Formula & Symmetry & Functional & Result \\
\hline
TaFe & R-3m, No. 166 & DFT (r2SCAN) & states at Fermi level with spin-orbit coupling 0.78 per eV per atom; cohesive energy with spin-orbit coupling 6.16 eV/atom \\
Nb3Pt4Al2 & C2/m & DFT (r2SCAN) & states at Fermi level with spin-orbit coupling 0.36 per eV per atom; cohesive energy with spin-orbit coupling 6.04 eV/atom \\
La2AuAl & P4/mmm, No. 123 & DFT (r2SCAN) & states at Fermi level with spin-orbit coupling 0.75 per eV per atom \\
V3RuIr2 & P4/mmm, No. 123 & DFT (r2SCAN) & states at Fermi level with spin-orbit coupling 0.84 per eV per atom; cohesive energy with spin-orbit coupling 5.89 eV/atom \\